CH2CH(CH2)O* + O* → CH2CH(CH)O* + OH* on Ir(100) by harmonic transition-state theory on optB88-vdW//rev-vdW-DF2 (remark: the same calculation in rev-vdW-DF2 missed its lab check on barriers) → log₁₀(k1/s⁻¹), forward step, per site with θ = 1 for each adsorbed reactant, T = 200 °C 3.4, log₁₀(k1/s⁻¹), forward step, per site with θ = 1 for each adsorbed reactant, T = 300 °C 5.1, log₁₀(k1/s⁻¹), forward step, per site with θ = 1 for each adsorbed reactant, T = 400 °C 6.2, log10(k_rev/s⁻¹) at 300 °C, per site at unit coverages 4.8
CHCCHCHCHCCH* + O* → CHCCHCHCHCC* + OH* on Rh(100) by harmonic transition-state theory on rev-vdW-DF2 (remark: this method missed its lab check on barriers) → log₁₀(k1/s⁻¹), forward step, per site with θ = 1 for each adsorbed reactant, T = 200 °C -0.2, log₁₀(k1/s⁻¹), forward step, per site with θ = 1 for each adsorbed reactant, T = 300 °C 2.1, log₁₀(k1/s⁻¹), forward step, per site with θ = 1 for each adsorbed reactant, T = 400 °C 3.7, log10(k_rev/s⁻¹) at 300 °C, per site at unit coverages 4.0
reaction MoH2(EtCp)2* → MoH2(cyclo[C(CH2CH2)CHCHCHCH])(EtCp)* + H* on Mo(110) precovered with 9.1 CO per nm², slab cell with a surface area of 1.75 nm² by harmonic transition-state theory on rev-vdW-DF2 (remark: this method missed its lab check on clean surfaces' barriers; an adsorbate's ring lies on the surface, and has nearly left its metal; an adsorbed state may be short-lived; the barrier may be far too high, as the path may not begin at the reactant's lowest pose; may be too fast, as any rise to the separated fragments isn't counted) → log₁₀ of the forward rate constant kf (s⁻¹) at 200 °C -13.1, log₁₀ of the forward rate constant kf (s⁻¹) at 300 °C -8.7, log₁₀ of the forward rate constant kf (s⁻¹) at 400 °C -5.6